DFT results

With r²SCAN+rVV10//rev-vdW-DF2, we obtain for SiH2OH(ads) → SiH2(ads) + OH(ads) on Mo(110) (remark: not checked against measurements) a reaction energy for separately adsorbed reactants and products of -0.38 eV.
With rev-vdW-DF2, we obtain for the loss of one O atom from adsorbed RuO2 to the Ru(0001) surface, leaving RuO* and O*, at a nitrogen precoverage of 5.9 atoms per nm² (in-plane cell area 1.02 nm²) (remark: this method puts whole depositions too far uphill) a reaction energy for separately adsorbed reactants and products of -0.47 eV.